quartz (silica) in P3221, interstitial Fe, charge +2, spin 2, about C1 symmetry, nucleus: O with 2 Si at 1.64 to 1.68 Å and 1 Fe at 2.31 Å, 2.31 Å from the atom with the most spin | HSE06 | ¹⁷O A-tensor eigenvalue of smallest magnitude -6.77 MHz | ¹⁷O principal hyperfine coupling constant (middle by magnitude) -7.03 MHz | ¹⁷O HFC principal value A_ii (greatest in magnitude) -11.8 MHz | core contribution to the ¹⁷O Fermi contact term 0.64 MHz